thermal ALD of CoSi2 on Si-terminated CoSi2(111) from Co2(CO)8, then Si3H8, doses: 10 Pa for 2 s then 100 Pa for 10 s, with 5 s purges
functional: a mean-field microkinetic model on rev-vdW-DF2 (worse than guessing on published processes)
remark: this model missed its lab check; growth from the precursor alone may be false; the model has no sink for the precursor's carbon, so any that stays limits growth; unlimited, CVD-like growth from an endless supply of gas, with solid C favoured
net Co GPC at 400 °C: 13 atoms/nm²
net Si GPC at 400 °C: 26 atoms/nm²